First-principles data

HSE06 hybrid DFT gives HfZr$_{2}$Ru$_{3}$ (P4/mmm) a mean density of states in a window of roughly ±0.2 eV centred on E$_{F}$ of 0.173 states/eV per atom. r2SCAN meta-GGA predicts that Sb$_{2}$Te$_{5}$ (Fdd2) (remark: without LO-TO splitting) has a maximum zone-center phonon frequency (no LO-TO splitting) of 187 1/cm.